{"formula": "single Cu adatom on the Cu_0.75Pd_0.25 surface alloy on Cu(111) (alloyed in the top layer only)", "xc": "r2SCAN+rVV10", "remark": "the added element's arrangement is assumed", "adatom–Cu bond length (shortest) at the lowest-barrier diffusion transition state [Å]": 2.28, "adatom z coordinate at the saddle point of the easiest hop, with the clean surface's topmost atom at z = 0 [Å]": 1.84, "Bader charge at the transition state of the lowest-barrier hop [e]": 0.12, "absolute value of the Hirshfeld-projected spin moment on the adatom, easiest-hop TS [μ_B]": 0.00}